Compound  Space group  Functional  Lightness (L*)  Color coordinate a*  CIE 1976 b* coordinate  CIELAB chroma C*
PdPtSb  P4/nmm  DFT (r2SCAN)  77  2  9  10
skutterudite TbRu4P12  -  DFT (r2SCAN)  72  1  1  1
HfTa2Mo3  P4/mmm  DFT (r2SCAN)  75  3  3  4
Y3Mg2Pd2CuAl  Amm2  DFT (r2SCAN)  80  1  4  4
Ra2Au  Pnnm  DFT (r2SCAN)  87  -6  0.00  6
CaPt2Zn5  Immm  DFT (r2SCAN)  88  -4  5  6
Ba2Pt6GaSb  C2/m  DFT (r2SCAN)  78  -1  1  1
Nb2WAu  Cmmm  DFT (r2SCAN)  82  -1  4  4
PdPt4Zn5  P4/mmm  DFT (r2SCAN)  80  0.00  5  5
Sr2CaAu6  P6/mmm  DFT (r2SCAN)  75  -9  9  13
Ti2Pt3Si4  Cmce  DFT (r2SCAN)  77  1  5  5
Mg2Al17  R-3m  DFT (r2SCAN)  95  0.00  0.00  0.00
LaYAg2  P4/mmm  DFT (r2SCAN)  74  9  0.00  9
ZrCuIn  P-62m  DFT (r2SCAN)  77  0.00  1  1
Nb2Pd9Au  P4/mmm  DFT (r2SCAN)  84  0.00  3  3
Y2RhAgAl4  Amm2  DFT (r2SCAN)  77  1  5  5